Computed values

With r2SCAN on r2SCAN+rVV10 geometries, we obtain for a free-standing (101) film of 8 cation layers cut from non-polar orthorhombic (Pbcn) HfO2 (indexed on a 4.9 × 5.7 × 5.2 Å cell, bare) (remark: not checked against measurements; it may have no barrier to the lower form; only metastable) a surface formation energy (mean of both faces) of 1.7 J m⁻², an excess energy over the monoclinic bulk crystal (space group P21/c) of 642.7 meV per cation and a vacuum-level difference ΔE_vac between the two sides (absolute value) of 0.00 eV. Calculations on a free-standing wurtzite (P6_3mc) ZnO(0001) slab with 7 cation layers (2×2 periodicity, ion pairs adsorbed at 2 per 36 Å², OH⁻ on the positive side and H⁺ on the negative side) with r2SCAN+rVV10 (remark: not checked against measurements) yield a surface formation energy (mean of both faces, relative to the crystal and free H2O at 0 K) of 0.6 J m⁻², an energy relative to bulk wurtzite (P63mc) and isolated H2O at 0 K of 99.1 meV per cation and a ΔE per surface charge pair added by H2O uptake, vs. the bare slab (negative if favorable) of -3.299 eV. With HSE06 on r2SCAN+rVV10 geometries, we obtain for a Pca2_1 Hf0.5Zr0.5O2 (010) slab in vacuum (6 cation layers) (unpassivated surfaces, -3% equibiaxial strain, polar direction c, Hf and Zr ordered in alternate layers) (remark: not checked against measurements; it may have no barrier to the lower form; only metastable) a surface formation energy (mean of both faces, relative to the equally strained crystal) of 1.8 J m⁻², an energy with respect to strain-free monoclinic bulk (P21/c) of 616.4 meV per cation and a vacuum-level difference ΔE_vac between the two sides (absolute value) of 0.03 eV.